Calculated properties

With r²SCAN+rVV10, we obtain for barium nickel copper antimonide (Ba₂NiCuSb₂) [#187] a reflectance (λ = 450 nm) of 26 %, a reflectance (λ = 550 nm) of 38 %, a reflectance (λ = 633 nm) of 35 % and a reflectance (λ = 650 nm) of 35 %.